Computed values

Formula & Space group & Theory & Result \\
\hline
SrSnO$_3$ & Imma, #74 & DFT-r2SCAN & enthalpy of formation -2.5 eV atom⁻¹ \\
Ca$_2$AgAuO$_4$ & C2/m, #12 & CAM-B3LYP & mean atomic volume 14 Å^3/atom \\
Cd$_5$MgS$_4$Te$_2$ & P3m1, #156 & M06-SX & calculated VBM–CBM gap 0.8 eV \\
Pb$_3$Sn$_2$SeTe$_4$ & I4mm, #107 & PBE0-1/3+SOC & mean atomic volume 33 Å^3/atom \\